Computed values

According to r2SCAN+rVV10, Ti3Si (#63) has a density of states within about 0.2 eV of the Fermi level of 0.647 states/eV per atom. According to r²SCAN, Ag5Zn3 (Cmmm) (on the lattice of Pt5Zn3) has a density of states within about 0.2 eV of the Fermi level of 0.254 states/eV per atom. According to HSE06, Sc2Nb2Fe2SiGe3 (#8) (+1.5% biaxial (100) strain at constant perpendicular cell length) has a density of states within about 0.2 eV of the Fermi level of 0.440 states/eV per atom, an energy relative to the unstrained cell of 7.485 meV/atom and a mean in-plane stress, positive in tension of 4.936 GPa. According to r2SCAN+D4, La3Mg4Lu (#123) ((001) in-plane biaxial strain of +2.25%) has a density of states within about 0.2 eV of the Fermi level of 1.093 states/eV per atom, an energy relative to the unstrained cell of 4.224 meV/atom and a mean in-plane stress, positive in tension of 0.873 GPa. According to BEEF-vdW, Ti3Nb3Ge4 (#38) ((001) in-plane biaxial strain of -2%) has a density of states within about 0.2 eV of the Fermi level of 0.412 states/eV per atom, an energy relative to the unstrained cell of 12.52 meV/atom and a mean in-plane stress, positive in tension of -6.152 GPa. At the r²SCAN level, Mn2CrTiS6 (R3) (remark: not the ground state) shows a density of states within about 0.2 eV of the Fermi level of 0.343 states/eV per atom, a spin polarisation near the Fermi level of 99.99 % and a largest spin moment on one atom of 4.084 μB. At the mBEEF level, NbPt6Ga (P4/mmm) shows a density of states within about 0.2 eV of the Fermi level of 0.306 states/eV per atom. According to GGA-PBEsol, HfPd2NiGe2 (#115) (keeping the TiPd2NiGe2 lattice) has a density of states within about 0.2 eV of the Fermi level of 0.635 states/eV per atom. According to LDA, HfSn2 (#63) (+1.5% shear deformation between [001] and [010]) has a density of states within about 0.2 eV of the Fermi level of 0.383 states/eV per atom. According to r²SCAN, PtNi3SiGe (#187) (keeping the CoNi3SiGe lattice) has a density of states within about 0.2 eV of the Fermi level of 0.488 states/eV per atom. At the v2-sregTM level, Co3Si (#194) shows a density of states within about 0.2 eV of the Fermi level of 0.949 states/eV per atom. According to SCAN, Pd3Si4 (#166) has a density of states within about 0.2 eV of the Fermi level of 0.308 states/eV per atom. At the r²SCAN level, Ta5Mn2 (#12) shows a density of states within about 0.2 eV of the Fermi level of 0.517 states/eV per atom, a shear modulus (Hill average) of 85.53 GPa, a Young's modulus (Hill average) of 227.8 GPa, a Poisson's ratio (Hill average) of 0.332, a longitudinal speed of sound in a polycrystal of 4.731 km/s and a transverse speed of sound in a polycrystal of 2.375 km/s. According to AM05, Y2Ni3TlGe4 (#115) has a density of states within about 0.2 eV of the Fermi level of 0.355 states/eV per atom. At the vdW-DF2 level, MnFe3PtNi3 (#44) ((001) in-plane biaxial strain of -1%) shows a density of states within about 0.2 eV of the Fermi level of 1.039 states/eV per atom, a spin polarisation near the Fermi level of -2.57 % and a largest spin moment on one atom of 2.793 μB. At the LDA+U level, URu2Si2 (#139) (remark: not the ground state) shows a density of states within about 0.2 eV of the Fermi level of 1.441 states/eV per atom, a spin polarisation near the Fermi level of 49.82 % and a largest spin moment on one atom of 1.224 μB. As measured, it has an ordered moment of 0.03 μB (for U, approximate saturation moment).